crystal, system, theory, remark, "log10(equilibrium coverage) of the molecularly adsorbed species at 250 °C, as a fraction of sites and with reactions neglected"
amorphous Al2O3 surface bearing 7.2 OH groups per nm², "tricarbonyl(cycloheptatriene)molybdenum adsorbed on a full inhibitor layer of acetic acid (bound by AcOH + OH* → C2H3O2* + H2O; 5.4 per nm²), less one molecule per cell,, 1.11 nm² slab cell, gas phase at 10 Pa", transition-state theory on HSE06-D3(BJ)//r2SCAN+rVV10, not checked against measurements; one patch of a glass that a learned potential made; the reference layer relaxed to a lower form; the slab has a lower form; with estimated vibrations, -6.1